DFT results

ordered Ba0.25Sr0.75S in Cmmm, neutral Ba antisite on the Sr site (site 2 of 2), 48-site supercell; PBEsol0; calculated widest gap near the Fermi level: 3.878 eV; calculated gap between filled and empty levels: 3.878 eV
CrRbC2O6 in R-3, Si at the C position, 1 of 8 replaced; DD-r2SCANH; calculated widest gap near the Fermi level: 6.340 eV; calculated gap between filled and empty levels: 6.340 eV; net spin moment of the cell: 12 μB; largest spin moment on one atom: 2.662 μB
Al2Ga5PAs6 in I-4m2; HSE06 hybrid DFT; calculated widest gap near the Fermi level: 1.712 eV; calculated gap between filled and empty levels: 1.712 eV
ordered Mg0.5Cd0.5S0.75Se0.25 in P3m1; PBEsol+D3; calculated widest gap near the Fermi level: 1.268 eV; calculated gap between filled and empty levels: 1.268 eV
La4Cu4O4SSe3 in P4mm; HISS; calculated widest gap near the Fermi level: 3.287 eV; calculated gap between filled and empty levels: 3.287 eV
VS2N3Cl2 in P-1, neutral vacant N site (next to 2 S), 32-site supercell; SCAN+rVV10; calculated widest gap near the Fermi level: 0.716 eV; calculated gap between filled and empty levels: 0.716 eV
KLi6TaO6 in R-3m, neutral K vacancy, 56-atom cell; HSE06 hybrid DFT (remark: doubtful: the k-mesh, or the interpolation on it, may be too coarse); calculated widest gap near the Fermi level: 6.125 eV
MoV2CrO6 in R3, In at the Mo position, 1 of 4 replaced; r2SCAN+rVV10 (remark: not the ground state; doubtful); calculated widest gap near the Fermi level: 0.273 eV; calculated gap between filled and empty levels: 0.262 eV
half-Heusler PdTiGe, neutral Ti antisite on the Ge site, 24-site supercell; WC; calculated widest gap near the Fermi level: 0.331 eV; calculated gap between filled and empty levels: 0.331 eV
ordered Mg0.25Cd0.25Zn0.5O in Cmmm, Cl at the O position (next to 2 Cd, 2 Mg and 2 Zn), 1 of 16 replaced; DFT (PBEsol); calculated widest gap near the Fermi level: 0.608 eV; calculated gap between filled and empty levels: 0.000 eV
ZnMnIn2F6 in Fm-3m, Cd at the Zn position, 1 of 4 replaced; r2SCAN meta-GGA (remark: doubtful: the cells may differ in a second way, such as a distortion that only some of them made, so their differences needn't come from the stated change); calculated widest gap near the Fermi level: 2.300 eV; calculated gap between filled and empty levels: 2.300 eV
ordered AlP0.25As0.25Sb0.5 in Amm2, Cd at the Al position (next to 2 As and 2 Sb), 1 of 24 replaced; WC; calculated widest gap near the Fermi level: 0.420 eV; calculated gap between filled and empty levels: 0.000 eV
stannite Cu2HgSiTe4 in I-42m; HSEsol; calculated widest gap near the Fermi level: 0.750 eV; calculated gap between filled and empty levels: 0.750 eV
Cd12Be3As2Se13 in P1, near configuration; HSE06 hybrid DFT; calculated widest gap near the Fermi level: 1.671 eV; calculated gap between filled and empty levels: 1.671 eV
V2TiBaO8 in C2/m, neutral vacant Ba site, 48-site supercell; DFT (PBEsol) (remark: doubtful: the cell isn't fully relaxed); calculated widest gap near the Fermi level: 2.348 eV; calculated gap between filled and empty levels: 0.000 eV
alpha-cristobalite GeO2 in P41212, Ir at the Ge position, 1 of 8 replaced; vdW-DF-C09 (remark: doubtful); calculated widest gap near the Fermi level: 0.825 eV [measured: undoped GeO2 (rutile, P42/mnm): band gap = 4.68 eV]